Simulation summary

the Mg-Au-Zn compound Mg₂Au₅Zn (Pbam, no. 55) was studied in DFT (r2SCAN), where its heat of formation equals -0.41 eV per atom. the Rh-Fe-Al compound Rh₂FeAl (P4/mmm, no. 123) was studied in DFT (r2SCAN), where its heat of formation equals -0.71 eV per atom. the Zr-Ta compound Zr₂Ta (Cm, no. 8) was studied in DFT (r2SCAN), where its heat of formation equals 0.13 eV per atom. the Ta-Cr-Mn-Al compound Ta₂CrMn₈Al (Cm, no. 8) was studied in DFT (r2SCAN), where its heat of formation equals 0.00 eV per atom.